First-principles data

With DD-PBE0 on HSE06 geometries, we obtain for the complex formed by substitutional nitrogen and a single vacancy in diamond-cubic germanium (Fd-3m) (at the measured lattice, charge -2, spin 1/2, about Cs symmetry, nucleus: Ge with 4 Ge at 2.45 to 2.49 Å, 4.33 Å from the atom with the most spin, mean of 2 alike) (remark: probably depends on the cell's size; sensitive to the k-mesh; the isotropic part lacks core polarization) an isotropic ⁷³Ge hyperfine constant of -8.37 MHz and a b(⁷³Ge) (hyperfine tensor with A∥ = a + 2b) of -1.93 MHz. Calculations on the complex formed by a gallium atom occupying a germanium lattice site and a silicon atom occupying a germanium lattice site in argutite (germanium oxide) (charge 0, spin 1/2, about Cs symmetry, nucleus: Ge with 6 O at 1.88 to 1.93 Å, 4.29 Å from the atom with the most spin) with PBEsol on HSE06 geometries (remark: the isotropic part lacks core polarization) yield an isotropic ⁷³Ge hyperfine constant of 1.54 MHz and a b(⁷³Ge) (hyperfine tensor with A∥ = a + 2b) of 0.01 MHz.